PBE gives R8 Si (R-3) (-2% biaxial strain in the (0001) plane) an ε⊥ (normal to the (0001) plane) of 1.249 %.

PBEsol gives GeSi6 (R3m) (+1% biaxial strain in the (0001) plane) an ε⊥ (normal to the (0001) plane) of -0.445 %.

PBE+D3(BJ) predicts that TaWS3Se (P3m1) (-0.5% biaxial strain in the (0001) plane) has an ε⊥ (normal to the (0001) plane) of 0.110 %.

r2SCAN predicts that LiOsO3 (lithium osmium oxide) (R-3c) (-3% biaxial strain parallel to (0001)) has an ε⊥ (normal to the (0001) plane) of 3.688 %.